DFT results

Crystal, Symmetry, Theory, Result
TlPb3Cu2GaSiO8, "P-1, triclinic", r2SCAN+U, ρ_calc 7.02 g/cc; energy above the convex hull of competing phases 60 meV atom⁻¹
Cs2CuSbSe4, "Fddd, orthorhombic", r²SCAN, ρ_calc 4.53 g/cc; cohesive energy Ec 3.00 eV atom⁻¹
Rb2ZrF5, P4/mmm, r2SCAN+rVV10, ρ_calc 3.57 g/cc; energy above the convex hull of competing phases 201 meV atom⁻¹; cohesive energy Ec 4.80 eV atom⁻¹
Mn2WSi, "Fm-3m, cubic", GGA-PBEsol, ρ_calc 11.34 g/cc; energy above the convex hull of competing phases -1 meV atom⁻¹; DOS at EF 0.34 per eV per atom